Calculated properties

With rev-vdW-DF2, we obtain for AlCl3* dissociation to AlCl2* + Cl* at the (0001) surface of ruthenium (remark: this method missed its lab check; it probably has a faster way to split; no saddle, as the path falls straight to the products; the top lies below the separated reactants or products) an activation energy along the proposed path, from the adsorbed reactant of -0.09 eV and a highest energy on the proposed pathway, relative to the vapor-phase reactant of -2.42 eV.

With LAK + Boltzmann transport with a constant mean free path, we obtain for Pd5Al3 in Pbam (r2SCAN structure, axes c < a < b) (remark: the same calculation in r2SCAN missed its lab check; a component's sign depends on the scattering that is assumed) an ordinary RH (B ∥ a, B → 0, 295 K) of -2.03 ×10⁻¹⁰ m³/C, an initial slope dρ_H/dB of the ordinary Hall resistivity for B ∥ b at 295 K (negative if electron-like) of -5.81 ×10⁻¹⁰ m³/C, an ordinary weak-field Hall coefficient at 295 K with the field along the c axis (negative for electron-like carriers) of -4.05 ×10⁻¹⁰ m³/C and a direction-averaged initial slope dρ_H/dB of the ordinary Hall resistivity at 295 K (negative if electron-like) of -3.96 ×10⁻¹⁰ m³/C.

Calculations on gas-phase RuF2(CO)⁺ production via e⁻ + RuF2(CO)2 → RuF2(CO)⁺ + CO + 2e⁻ with B2GP-PLYP-D3(BJ)//ωB97X-D3(BJ) (remark: not checked against measurements; a ground state's spin is unsure) yield a 0 K thermochemical limit for the reaction of 10.86 eV.

With PBEsol on HSE06 geometries, we obtain for C on O's site next to Ga on Si's site in alpha-quartz SiO2 in P3221 (charge -1, spin 1, about C1 symmetry, nucleus: C with 1 Si at 1.77 Å and 1 Ga at 1.89 Å, part of the defect and with the most spin) a carbon-13 contact hyperfine coupling of 96.7 MHz, a ¹³C anisotropic hyperfine parameter b (A∥ = a + 2b) of -34.8 MHz and a net unpaired spin inside the atomic Voronoi polyhedron of 1.649 electrons.